Computed values

compound  space group  system  functional  remark  result  measured
monoclinic Cr1 Mo4 V8  C2/m  (100)-oriented surface, film thickness 8.5 Å  PBEsol  -  theoretical band gap 0.0 eV  -
tetragonal Al3 Co2 Fe1  P4/mmm  (110)-oriented surface, film thickness 4.0 Å  HSE06  -  theoretical band gap 0.0 eV  -
monoclinic Ag4 Al7  C2/m  -  PBEsol  -  atomic volume 16 Å3/atom  -
tetragonal Al2 Sm1 Zn2  I4/mmm  (100)-oriented surface, film thickness 4.1 Å  r2SCAN  not the ground state; doubtful: it includes the strain energy of another functional's geometry  surface formation energy 1.3 J/m^2  -
triclinic C3 Cu2 S3  P1̄  substitutional Pb on the S site (PbS) (site 1 of 3), on 1 of 12 sublattice sites  r2SCAN+SOC  doubtful: it includes the strain energy of another functional's geometry  energy of substitution 1.9 eV  -
spinel NiRh₂S₄  -  -  r2SCAN  -  optical reflectivity at a wavelength of 589 nm 45.36 %; n(589 nm) 3.837; absorption index k at 589 nm 2.166; n(193 nm) 1.738; absorption index k at 193 nm 1.545  -
Sr3Ca5  R-3m  -  MACE-MPA-0 (machine-learned potential)  -  lowest q = 0 optical phonon frequency ν_opt (minus sign if imaginary) 17.60 cm^-1  -
At1 F1 Pb1  -  substitutional Sb on the Pb site (SbPb) in a sheet, on 1 of 8 sublattice sites  HSE06  doubtful  EA 4.1 eV  -
rhombohedral F6 Ni1 Pb1  R3̄  (101̄0)-oriented surface, film thickness 6.0 Å  r2SCAN+rVV10  doubtful: it includes the strain energy of another functional's geometry  surface formation energy 0.7 J/m^2  -
CsTlO2  R-3m  neutral Tl vacancy, 28-atom cell  mBEEF  -  total spin magnetic moment of the cell 3 μ_B; largest atomic spin magnetic moment 0.331 μ_B  -
tetragonal Pd2 W1  I4/mmm  neutral Pd-on-W antisite defect (PdW), 27 atoms per supercell  r2SCAN  -  mean outward relaxation of the nearest neighbours around the defect 0.019 Å; largest displacement magnitude among host-lattice atoms 0.042 Å  -
WMo3  P2/m  neutral W vacancy, 32-atom cell  r2SCAN  -  DOS near E_F (about ±0.4 eV) 0.556 states/eV per atom  -
tetragonal B1 Ir2 La1 Zn2  P4/mmm  -  HSEsol  -  DOS near E_F (about ±0.4 eV) 0.228 states/eV per atom  -
rhombohedral ordered Sn₀.₈Ge₀.₂Te  R3̄m  (112̄0)-oriented surface, film thickness 6.6 Å  mBEEF  doubtful: the cells may differ in a second way, such as a distortion that only some of them made, so their differences needn't come from the stated change  EA 4.5 eV  -
tetragonal Al3 Co4 Ti1  I4/mmm  neutral Co-on-Al antisite defect (CoAl) (site 2 of 2), 32 atoms per supercell  PBEsol  -  DOS near E_F (about ±0.4 eV) 0.702 states/eV per atom; largest atomic spin magnetic moment 1.467 μ_B  -
orthorhombic Cu3 Ni1  Pmmn  (001)-oriented surface, film thickness 17.2 Å  HSE06  -  theoretical band gap 0.0 eV  bulk Cu0.75Ni0.25 (alloy, Fm-3m): band gap 0 eV (metallic, no gap)
Pd3Au4Bi  I4/mmm  -  PBEsol  -  DOS near E_F (about ±0.4 eV) 0.464 states/eV per atom  -
tetragonal Ag3 Au1 Y2  P4mm  -  PET-OMAD-S (machine-learned potential)  -  atomic volume 20 Å3/atom  -
triclinic Hf3 S2 Se6 Zr1  P1  neutral Hf-site vacancy (VHf) (next to 2 S and 4 Se), 36-site supercell, all Δμ = 0 relative to the elemental phases  r2SCAN+D3(BJ)  -  ΔE_f 7.9 eV  -
thortveitite-type Sc2Ge2O7  C2/m  (110) surface, 10.3 Å film  HSE06  -  surface formation energy 0.9 J/m^2  -
orthorhombic Ge2 Ni1 Ru1 Ti2  Pmn2₁  (100)-oriented surface, film thickness 11.4 Å  HSE06  -  DOS near E_F (about ±0.2 eV) 0.507 states/eV per atom  -
hP12-tungsten diboride  -  substitutional Li on the W site (LiW), on 1 of 16 sublattice sites  PBEsol  -  DOS near E_F (about ±0.4 eV) 0.259 states/eV per atom  -
HfPtPd2  I4/mmm  (100) surface, 9.9 Å film  r2SCAN+D3(BJ)  -  surface formation energy 2.6 J/m^2  -
monoclinic Ca2 Cu4 Ge4 Y1  C2/m  substitutional Hf on the Ca site (HfCa), on 1 of 6 sublattice sites  HSE06  -  DOS near E_F (about ±0.4 eV) 0.276 states/eV per atom  -